Ti2ZrSeTe5 (space group P3m1, trigonal) | MACE-MPA-0 (machine-learned potential) (remark: doubtful: it includes the strain energy of another functional's geometry) | ΔE_f: -0.84 eV atom⁻¹
Ba6Zn2AgIn3 (space group Immm, orthorhombic) | PET-OMat-S (machine-learned potential) | ΔE_f: -0.30 eV atom⁻¹
ScAl3P4S12Se4 (space group P1, triclinic) | rVV10 (remark: doubtful: it includes the strain energy of another functional's geometry) | ΔE_f: -0.66 eV atom⁻¹
Pb2Zn2S3Te (space group R3m, rhombohedral) | SevenNet-l3i5 (machine-learned potential) | ΔE_f: -0.49 eV atom⁻¹
AuGe4 (space group Ccce) | MACE-MPA-0 (machine-learned potential) | ΔE_f: 0.14 eV atom⁻¹
Al2GaS3 (space group C2/m) | r2SCAN (remark: doubtful: it includes the strain energy of another functional's geometry) | ΔE_f: -0.93 eV atom⁻¹
Zr2WGe2 (space group P4/mbm, tetragonal) | r2SCAN | ΔE_f: -0.65 eV atom⁻¹
Sc5Ga3N8 (space group Cmmm) | r2SCAN | ΔE_f: -1.40 eV atom⁻¹
HfScIr2 (space group Pm-3m, cubic) | MS-B86bl (remark: doubtful: it includes the strain energy of another functional's geometry) | ΔE_f: -0.95 eV atom⁻¹
La4ZnNi3O10 (space group P-1, triclinic) | PBEsol (remark: doubtful) | ΔE_f: -2.27 eV atom⁻¹
Ta4Fe2B (space group Fd-3m, cubic) | PBE | ΔE_f: -0.26 eV atom⁻¹
Ag2CuSiS2Se2 (space group C2, monoclinic) | HSE06 (remark: doubtful: it includes the strain energy of another functional's geometry) | ΔE_f: -0.32 eV atom⁻¹
Al6N5Sb (space group R3, rhombohedral) | vdW-DF2 | ΔE_f: -0.98 eV atom⁻¹
Ga2InNAs2 (space group P3m1) | HSE06 (remark: doubtful: it includes the strain energy of another functional's geometry) | ΔE_f: -0.02 eV atom⁻¹
Hf2VS4Te2 (space group Cm, monoclinic) | MS1 (remark: doubtful: it includes the strain energy of another functional's geometry) | ΔE_f: -1.13 eV atom⁻¹
Ru3NiAl6 (space group Amm2, orthorhombic) | r2SCAN (remark: doubtful: it includes the strain energy of another functional's geometry) | ΔE_f: -0.69 eV atom⁻¹
Pb2CdSnS4 (space group R-3m, rhombohedral) | PET-OMAD-S (machine-learned potential) | ΔE_f: -0.52 eV atom⁻¹
NaIn3Sb2Te2 (space group P-4m2, tetragonal) | PET-MAD-S 1.6 (machine-learned potential) | ΔE_f: -0.49 eV atom⁻¹
GaNbF8 (space group Cmmm) | SevenNet-0 (machine-learned potential) | ΔE_f: -2.72 eV atom⁻¹
CsScSe2 (space group C2/c, monoclinic) | SevenNet-l3i5+D3(BJ) (machine-learned potential) | ΔE_f: -1.48 eV atom⁻¹
VReSe2Te2 (space group P-6m2) | rev-vdW-DF2 | ΔE_f: -0.19 eV atom⁻¹
AlAs (space group I4/mmm, tetragonal) | WC (remark: doubtful: it includes the strain energy of another functional's geometry) | ΔE_f: -0.27 eV atom⁻¹; vs experimental value: AlAs (zincblende, F-43m): formation enthalpy = -116.3 kJ/mol (300 K)
TlPbSbBr6 (space group P312, trigonal) | PET-OMAD-S (machine-learned potential) | ΔE_f: -0.86 eV atom⁻¹
PtZrSe3Te (space group Pm, monoclinic) | MS-B86bl (remark: doubtful: it includes the strain energy of another functional's geometry) | ΔE_f: -0.73 eV atom⁻¹
LaVS4 (space group I41/a, tetragonal) | PBEsol | ΔE_f: -1.23 eV atom⁻¹
Mg3Ni2In2 (space group R-3m, rhombohedral) | HSE06 | ΔE_f: -0.21 eV atom⁻¹
TiCo6Pt5 (space group Cmmm) | AM05 (remark: doubtful: it includes the strain energy of another functional's geometry) | ΔE_f: -0.16 eV atom⁻¹
CaPdNi (space group Imma, orthorhombic) | PBEsol | ΔE_f: -0.44 eV atom⁻¹
ZnHgS2 (space group P21/m) | HSE06 (remark: doubtful: it includes the strain energy of another functional's geometry) | ΔE_f: -0.46 eV atom⁻¹
Ta2PtSiGe (space group I4/m) | PBEsol | ΔE_f: -0.41 eV atom⁻¹
SnGe5Se6 (space group P2/m, monoclinic) | PBEsol | ΔE_f: -0.26 eV atom⁻¹
CoNi2 (space group C2/m) | r2SCAN (remark: doubtful: it includes the strain energy of another functional's geometry) | ΔE_f: -0.01 eV atom⁻¹